DFT results

r²SCAN run on cubic barium fluoride (Fm3̄m), CaF2-type, under pure shear stress on (111) along [112̄] (remark: not checked against measurements; approximate; only a few wavevectors were tested) finished: soft-phonon-limited theoretical strength (true stress) = 7.07 GPa, γ_eng at first instability = 27.2 %